Calculated properties

When IrGe₄ (iridium germanide) in P3₁21 is calculated with SCAN+rVV10, the electronic DOS in a window of about ±0.4 eV centered on the Fermi energy is 0.218 states/eV per atom.
We ran rVV10 on a neutral I vacancy in Zr2IBr5 in Amm2 (32-atom cell) and found that its electronic DOS in a window of about ±0.4 eV centered on the Fermi energy is 0.718 states/eV per atom.
We ran r2SCAN+SOC on the Zr-Ir compound ZrIr₇ in Fm3̄m and found that its electronic DOS in a window of about ±0.4 eV centered on the Fermi energy is 0.708 states/eV per atom.
We ran DFT-r2SCAN on a nickel-on-aluminum substitution (site 2 of 7) in Hf-Al compound Hf₅Al₁₁ in P4mm (1 in every 22 substituted) and found that its electronic DOS in a window of about ±0.4 eV centered on the Fermi energy is 0.364 states/eV per atom.
When the Rh-Pd compound Rh₂Pd in I4/mmm is calculated with DFT-PBEsol, the electronic DOS in a window of about ±0.4 eV centered on the Fermi energy is 1.596 states/eV per atom.
We ran DFT-HSE06 on the Ir-Ni-Rh-Al compound IrNiRhAl₄ in Amm2 and found that its electronic DOS in a window of about ±0.4 eV centered on the Fermi energy is 0.280 states/eV per atom.
We ran DFT-HSE06 on a silver-on-platinum substitution (11-fold site) in MnPt₅P (manganese platinum phosphide) in P4/mmm (1 in every 20 substituted) and found that its electronic DOS in a window of about ±0.4 eV centered on the Fermi energy is 0.267 states/eV per atom, its spin polarization ratio near the Fermi energy is 13.86 % and its maximum local spin moment is 4.471 μ_B.
We ran DFT-PBEsol on a copper-on-nickel substitution in Y-Pt-Ni compound Y₃Pt₂Ni in P4/mmm (25% Cu doping) (remark: doubtful: the k-mesh, or the interpolation on it, may be too coarse) and found that its electronic DOS in a window of about ±0.4 eV centered on the Fermi energy is 0.632 states/eV per atom.
We ran r2SCAN+D3(BJ) on Sb substituting for Pt in 1T-PtSe2 in P-3m1 (1 in 9) and found that its electronic DOS in a window of about ±0.4 eV centered on the Fermi energy is 0.253 states/eV per atom.
We ran OFR2 on Lu substituting for Y in YNi2Zn3 in P6/mmm (1 in 6) and found that its electronic DOS in a window of about ±0.4 eV centered on the Fermi energy is 0.591 states/eV per atom.
When ZrTiTa₂Si₈ (zirconium titanium tantalum silicide) in Pmm2 is calculated with r2SCAN+rVV10, the electronic DOS in a window of about ±0.4 eV centered on the Fermi energy is 0.373 states/eV per atom.
When a neutral aluminum-on-nickel antisite defect in Heusler AlNi₂Hf (32-atom host supercell) is calculated with WC, the electronic DOS in a window of about ±0.4 eV centered on the Fermi energy is 0.633 states/eV per atom.
When a neutral aluminum-on-titanium antisite defect in D019 Al₃Ti (48-atom host supercell) is calculated with optB88-vdW, the electronic DOS in a window of about ±0.4 eV centered on the Fermi energy is 0.538 states/eV per atom.
When a neutral zinc-on-scandium antisite defect in Sr-Sc-Pt-Zn compound Sr₂ScPt₄Zn₃ in P4̄m2 (40-atom host supercell) is calculated with r2SCAN+SOC, the electronic DOS in a window of about ±0.4 eV centered on the Fermi energy is 0.365 states/eV per atom.
We ran DFT-r2SCAN on a neutral vacancy on the iridium sublattice (next to 6 Ir and 6 Ru) in Ru-Ir compound Ru₄Ir₅ in I4/mmm (27-atom host supercell) and found that its electronic DOS in a window of about ±0.4 eV centered on the Fermi energy is 0.953 states/eV per atom.
We ran DFT (LDA) on a titanium-on-cobalt substitution in C15 Co₂Nb (1 in every 16 substituted) (remark: doubtful: the average over energy may be far from the value at the Fermi level itself, and can even change the other way) and found that its electronic DOS in a window of about ±0.4 eV centered on the Fermi energy is 1.375 states/eV per atom.
When a potassium-on-barium substitution in Ba-Ca-Pt-Al compound BaCaPtAl in R3m (1 in every 7 substituted) is calculated with DFT-r2SCAN, the electronic DOS in a window of about ±0.4 eV centered on the Fermi energy is 0.816 states/eV per atom.
When Mg2Sc2CoPd7Ga4 in C2 (middle pair) is calculated with DFT-PBEsol, the electronic DOS in a window of about ±0.4 eV centered on the Fermi energy is 0.516 states/eV per atom, the spin polarization ratio near the Fermi energy is -1.03 %, the net spin magnetic moment per cell is 0.382 μ_B, the maximum local spin moment is 0.190 μ_B and the energy change ΔE on forming the pair from isolated defects is 0.001 eV.
When Zr3Fe2Ir in P4/mmm is calculated with DFT-HSE06 (remark: doubtful: the cell isn't fully relaxed), the electronic DOS in a window of about ±0.4 eV centered on the Fermi energy is 0.515 states/eV per atom, the spin polarization ratio near the Fermi energy is -7.94 % and the maximum local spin moment is 2.743 μ_B.
When a palladium-on-iron substitution in L10 FeNi in P4/mmm (6.25% Pd doping) is calculated with DFT-r2SCAN, the electronic DOS in a window of about ±0.4 eV centered on the Fermi energy is 0.587 states/eV per atom, the spin polarization ratio near the Fermi energy is -59.48 %, the net spin magnetic moment per cell is 54.68 μ_B and the maximum local spin moment is 3.118 μ_B.
We ran DFT-PBEsol on Si6CSn4Ge in P1 and found that its electronic DOS in a window of about ±0.4 eV centered on the Fermi energy is 0.111 states/eV per atom.
When the Mn-Ru-Al compound MnRu₅Al₄ in P4/mmm is calculated with DFT-r2SCAN, the electronic DOS in a window of about ±0.4 eV centered on the Fermi energy is 0.635 states/eV per atom, the spin polarization ratio near the Fermi energy is 22.60 % and the maximum local spin moment is 3.206 μ_B.
We ran DFT (LDA) on a neutral vacancy on the zirconium sublattice in Zr-Ag-In compound Zr₆AgIn in Pm3̄ (32-atom host supercell) and found that its electronic DOS in a window of about ±0.4 eV centered on the Fermi energy is 1.105 states/eV per atom.
When a neutral vacancy on the manganese sublattice in TiNiSi-type NiMnGe (24-atom host supercell) is calculated with DFT-PBEsol, the electronic DOS in a window of about ±0.4 eV centered on the Fermi energy is 0.557 states/eV per atom, the spin polarization ratio near the Fermi energy is -34.58 %, the net spin magnetic moment per cell is 19.34 μ_B and the maximum local spin moment is 2.941 μ_B.